vdW-DF-C09 gives a (001) slab of VCs2F4 in I4/mmm (slab thickness = 14.6 Å) (remark: not the ground state) a highest spin magnetic moment among all atomic sites of 2.691 Bohr magnetons.

HSE12s predicts that a 2D form of Sn2MoHfSe8 in C2/m (layer number N = 1) (remark: not the ground state) has a highest spin magnetic moment among all atomic sites of 1.619 Bohr magnetons.

GGA-PBEsol gives MnGdGe2O7 in Cmme a highest spin magnetic moment among all atomic sites of 6.886 Bohr magnetons.

PBEsol+SOC gives FeRbCs2F6 in Fm-3m a highest spin magnetic moment among all atomic sites of 4.144 Bohr magnetons and a maximum absolute site-resolved orbital moment m_orb of 0.014 Bohr magnetons.

r2SCAN+rVV10 predicts that a (100) slab of NiVLaP2 in I-4m2 (slab thickness = 3.8 Å) has a highest spin magnetic moment among all atomic sites of 1.918 Bohr magnetons.

N12 gives MnCa5Se6 in C2/m a highest spin magnetic moment among all atomic sites of 4.291 Bohr magnetons.

HSE gives a (10-11) slab of Mn2SrF6 in P-31m (slab thickness = 10.5 Å) (remark: doubtful: the result may have an error that comes from the set-up or the analysis) a highest spin magnetic moment among all atomic sites of 4.452 Bohr magnetons.

r2SCAN+rVV10 predicts that CoSr2B2O6 in C2/m (remark: not the ground state) has a highest spin magnetic moment among all atomic sites of 2.648 Bohr magnetons.

HSE predicts that NpB6 in P4/mmm (remark: doubtful) has a highest spin magnetic moment among all atomic sites of 3.827 Bohr magnetons.

HSE gives the neutral Se vacancy (site 1 of 3) in a sheet of TiHf3S5Se3 (36-site supercell) a highest spin magnetic moment among all atomic sites of 0.709 Bohr magnetons.

r²SCAN gives a neutral O vacancy (site 3 of 4) in Cs2V5O13 in I4mm (40-atom cell) (remark: doubtful) a highest spin magnetic moment among all atomic sites of 1.294 Bohr magnetons.

GGA-PBEsol predicts that CrCsSe2 in R-3m has a highest spin magnetic moment among all atomic sites of 3.003 Bohr magnetons.

r²SCAN gives a (11-20) slab of TmNaS2 in R-3m (slab thickness = 3.9 Å) a highest spin magnetic moment among all atomic sites of 1.885 Bohr magnetons.

r²SCAN predicts that N incorporated on the O sublattice (5-fold site) in alpha-UNa2O4 (12.5% N doping) has a highest spin magnetic moment among all atomic sites of 0.432 Bohr magnetons.

LDA+U predicts that CoInF6 in R-3 has a highest spin magnetic moment among all atomic sites of 3.162 Bohr magnetons.

HSE predicts that Ga incorporated on the Sn sublattice in SnMnFe2N in P4/mmm (25% Ga doping) has a highest spin magnetic moment among all atomic sites of 3.258 Bohr magnetons.